According to r2SCAN+rVV10, SnWS2Se2 [C2/m] has a mean atomic volume of 23 Å³ per atom.
At the r2SCAN+D3(BJ) level, tetragonal TaNTe [P4/nmm] shows an enthalpy of formation of -0.8 eV per atom.
In experiments on NiO (phase not stated), the band gap is 3.7 eV (from high-temperature measurements, conductivity and photoconductivity). According to r²SCAN, tetragonal NiO [I4/mmm] (remark: not the ground state) has a theoretical E_gap of 0.7 eV.
Experimentally, unstrained Nb2O5 (phase not stated) has an electron mass of 3 m_e (density-of-states). At the r2SCAN+rVV10 level, N-Nb2O5 (under biaxial strain of +1.5% in the (100) plane) shows a CBM effective mass of 0.67 m_e.